Ge vacancy near the interface of pseudomorphic Si<sub>0.5</sub>Ge<sub>0.5</sub> on Si(001), 3.5 Å into the Si0.5Ge0.5 from interface 1, at a site bonded to 2 Ge + 2 Si, Fermi level at the VBM of Si0.5Ge0.5, against Ge / r²SCAN (remark: one site in one model; a nearby site is lower; a lower state of another sort isn't counted; not checked against measurements) / formation energy (charge 0) 3.09 eV
O vacancy near where SiO<sub>2</sub> meets the (11-20) face of 4H-SiC, in the amorphous SiO<sub>2</sub>, 0.6 Å away from interface 1 / r²SCAN (remark: one site in one model; shallow levels aren't counted) / stable charge across the gap of 4H-SiC 0.00 e
bare (001) face of TiSi<sub>2</sub> in the C54 structure (Strukturbericht notation), reaction MoCl5 → MoCl4* + Cl* at a full inhibitor layer of aniline (bound by aniline → C6H6N* + H*; 4.5 per nm²), 10 Pa gas pressure, 1.57 nm² cell / transition-state theory on optB88-vdW//r²SCAN+rVV10 (remark: not checked against measurements; from a constrained structure, not a true saddle; its electronic state is in doubt; other bonds change too; the adsorbed precursor is ionized, so this holds only at about one per cell; the inhibitors move aside, over an unknown barrier; the product can fall back, so it assumes a further step that takes 1 s; the slab has a lower form; the top may be a constrained point on the way into the layer; with estimated vibrations) / log10 of the net rate per site in s⁻¹, ignoring competing reactions (250 °C) -17.4 / log10 of the net rate per site in s⁻¹, ignoring competing reactions (400 °C) -14.6 / log10 of the net rate per site in s⁻¹, ignoring competing reactions (550 °C) -14.3
MgO (Fm-3m), Ga on Mg's site, in its lowest form at each charge / HSE (remark: not checked against measurements) / transition level above the valence band top at a hydrostatic volume change of -1.5% (+1/-1) 5.813 eV / transition level above the valence band top at a hydrostatic volume change of +1.5% (+1/-1) 5.575 eV / transition level above the valence band top at -2% biaxial strain in the (001) plane (+1/-1) 5.867 eV / transition level above the valence band top at +2% biaxial strain in the (001) plane (+1/-1) 5.458 eV / transition level above the valence band top at -1% strain under uniaxial stress along [110] (+1/-1) 5.711 eV / transition level above the valence band top at +1% strain under uniaxial stress along [110] (+1/-1) 5.595 eV
perovskite SrHfO3 with 1 Ta for Hf and 1 N for O in 8 formula units, lowest arrangement found, stress-free, space group P1, pseudocubic axes a ≤ b ≤ c / GGA-PBEsol (remark: not checked against measurements) / lattice constant a 4.051 Å / lattice constant b 4.058 Å / lattice constant c 4.087 Å / volume per formula unit 67.20 Å³ / mean bond angle at the anions that join octahedra 157.4 degrees / largest deviation of a cell angle from 90° 0.3 degrees
Ru(0001) with one hcp-bound O atom per four top-layer Ru atoms (2×2 periodicity), N atom (bonded to 2 C and Mo, and to Ru of the surface; one of 2 alike) of intact adsorbed Mo(NMe2)4, surface concentration Γ = 0.99 nm⁻² / RPBE ΔSCF on r²SCAN+rVV10 geometries (remark: its lab check passed, but had no case like this; partly dissociated, with a bond stretched by over 18%) / core-level N 1s binding energy (from the Fermi level, calibrated to one measured line) 397.87 eV
the gas-phase reaction CrO2(OiPr)2 → CrO2(OiPr) + OiPr / a collision-limit estimate on ωB97M(2)//PBE0-D3(BJ) (remark: not checked against measurements) / log10 of an upper bound on the high-pressure rate constant in s⁻¹ (200 °C) -18.6 / log10 of an upper bound on the high-pressure rate constant in s⁻¹ (300 °C) -11.6 / log10 of an upper bound on the high-pressure rate constant in s⁻¹ (400 °C) -6.8
β-phase Si<sub>3</sub>N<sub>4</sub> (0001) surface functionalized with NH<sub>2</sub> at 6.0 groups/nm² and NH at 6.0 groups/nm², etch step (*N)2(*NH)SiH + H2O(g) → (*N)2SiH(OH)···*NH2 (H2O adding across the Si-N back bond (to *NH)), simulation box with 1.50 nm² in-plane area / HSE06-D3(BJ)//r²SCAN+rVV10 / calculated gap of the thin slab with its surface states (before the step) 4.24 eV / highest occupied level of the slab (before the step, relative to vacuum) -4.95 eV / lowest unoccupied level of the slab (before the step, relative to vacuum) -0.71 eV / calculated gap of the thin slab with its surface states (at the transition state) 4.37 eV / calculated gap of the thin slab with its surface states (with the products adsorbed) 4.25 eV
gaseous ZrEtCl3⁻, doublet, anion of: trichloro(ethyl)zirconium / ωB97X-D3(BJ) / Hirshfeld charge on the Zr atom 0.37 e / Hirshfeld charge on the ethyl ligand -0.34 e / least positive Hirshfeld charge on one Cl atom -0.36 e / most positive Hirshfeld charge on one Cl atom -0.34 e / Hirshfeld spin population on the Zr atom 0.84 / Hirshfeld spin population on the ethyl ligand 0.04
pair of neutral H and I atoms in vacuum, head-on approach along the lowest potential curve found, at the stated c.m. energy / scalar-relativistic Hartree-Fock (remark: not checked against measurements) / distance of closest approach (at 1 eV) 1.203 Å / distance of closest approach (at 3 eV) 1.131 Å / distance of closest approach (at 10 eV) 0.983 Å / distance of closest approach (at 30 eV) 0.790 Å / distance of closest approach (at 100 eV) 0.547 Å / distance of closest approach (at 300 eV) 0.3622 Å
tetragonal Mo<sub>5</sub>Si<sub>3</sub> (pentamolybdenum trisilicide) (I4/mcm, no. 140), interstitial Si / LAK + defect scattering theory (remark: not checked against measurements; less reliable, as a host atom has left its site) / residual resistivity in the dilute limit (averaged over directions) 67.4 μΩ cm per at.%
gas-phase abstraction reaction of H atoms with SiCl(CH<sub>3</sub>)<sub>3</sub> to give Si(CH<sub>3</sub>)<sub>3</sub> and HCl / CCSD(T)//ωB97X-D3(BJ) / reaction enthalpy at 298 K 60.8 kJ/mol